| crystal | space group | case | method | remark | ideal strength in compression (first peak of true stress vs. strain) [GPa] | engineering compressive strain at the ideal compressive strength [%] |
|---|---|---|---|---|---|---|
| ZrN | Fm-3m | in compression along [111], other stresses relaxed | RPBE | not checked against measurements | 52.1 | 20 |